Calculated properties

GGA-PBEsol gives the CdSeO4 (1 0 0) surface (No. 31) (6.6 Å thick layer) a surface formation energy of 0.35 J/m2.
HSE12s gives the KNa2P (1 1 0) surface (No. 225) (12.7 Å thick layer) a computed electronic band gap of 0.86 eV.
HSE06 gives the AuGaS2 (11-20) surface (No. 166) (5.4 Å thick layer) (remark: doubtful: the cell's symmetry or starting geometry may have kept it from a lower structure) a computed electronic band gap of 2.30 eV.
HSE12s gives the (100) surface of CrMnSb2O8 (Cmmm) (9.6 Å film) (remark: not the ground state) a computed electronic band gap of 0.00 eV.
HSE06 gives CaGe2O5 (P-1) a computed width of the largest electronic gap close to EF of 4.626 eV and a computed occupied-unoccupied gap of 4.626 eV.
HSEsol gives MAX-phase Ti2GaC a N(E) within ~0.4 eV of EF of 0.271 states/eV per atom.
LDA predicts that a neutral P vacancy (site 3 of 7) in In4Ga2AlP7 (R3m) (42-atom cell) (remark: doubtful) has a net μ_spin per cell of 0.495 μB and a largest atomic spin magnetic moment of 0.036 μB.
r²SCAN+rVV10 gives In_Ni in BaNi2As2O8 (No. 148) (1 of 8 replaced) a net μ_spin per cell of 13.07 μB and a largest atomic spin magnetic moment of 1.675 μB.
r²SCAN predicts that Fe substituting for Mo in a sheet of ZnMoF6 (1 in 4) has a net μ_spin per cell of 10 μB and a largest atomic spin magnetic moment of 4.181 μB.
MEAM (force field) gives MnFe2Ni3 (No. 38) (remark: without LO-TO splitting) an ω_max(Γ) of 275 cm^-1.
BEEF-vdW gives TiAuZnGa (P-1) a V/N of 16.4 Å3/atom.
GGA-PBEsol gives Ca_Rb in Rb2HfF6 (No. 164) (1 of 6 replaced) an average distance from the dopant site to its 12 nearest neighbors of 3.020 Å and a per-atom volume change ΔV/V0 of -1.908 %.
HSE06 gives the NiBiTe (11-20) surface (No. 156) (12.0 Å thick layer) a N(E) within ~0.2 eV of EF of 0.266 states/eV per atom.
PET-OMat-S (machine-learned potential) gives MgScCuZn (No. 216) a polycrystalline longitudinal sound velocity of 5.049 km s⁻¹, an isotropic aggregate VS of 2.789 km s⁻¹ and an elastic-constant Debye temperature TD of 359.7 K.
SG4 gives Na2ScSbS4 (No. 10) an elastic-constant Debye temperature TD of 368.2 K.
GGA-PBEsol predicts that the MgTiO3 (1 0 0) surface (No. 2) (15.1 Å thick layer) has an E_vac − E_CBM of 2.09 eV.
r²SCAN gives the (001) surface of CoPd2 (Immm) (12.1 Å film) a surface formation energy of 1.72 J/m2.
HSE06 predicts that the Ta4Pt5Zn (1 0 1) surface (No. 123) (8.3 Å thick layer) (remark: doubtful: it includes the strain energy of another functional's geometry) has a surface formation energy of 2.66 J/m2.
GGA-PBEsol predicts that V2MoPd (No. 123) has a formation energy from the elements of -0.12 eV per atom.
r²SCAN gives the Hf2NbCN2 (1 1 0) surface (No. 107) (11.2 Å thick layer) a N(E) within ~0.2 eV of EF of 0.295 states/eV per atom.
r²SCAN+rVV10 predicts that Sb substituting for Se (site 8 of 9) in VPt4SSe9 (P3m1) (1 in 27) (remark: doubtful: the cells may differ in a second way, such as a distortion that only some of them made, so their differences needn't come from the stated change) has a N(E) within ~0.4 eV of EF of 0.285 states/eV per atom, a spin polarization P close to the Fermi level of 36.30 %, a net μ_spin per cell of 4.112 μB and a largest atomic spin magnetic moment of 1.622 μB.
BEEF-vdW predicts that In5SnSb3Te (P1) (remark: doubtful: it includes the strain energy of another functional's geometry) has a formation energy from the elements of -0.10 eV per atom.
r²SCAN+rVV10 predicts that a neutral Ge-on-Sn antisite in AgSn2GeAs4 (I-42m) (32-atom cell) has a N(E) within ~0.4 eV of EF of 0.319 states/eV per atom.
N12 predicts that the Sr3MgIn2 (1 1 0) surface (No. 123) (8.6 Å thick layer) has a N(E) within ~0.2 eV of EF of 1.046 states/eV per atom.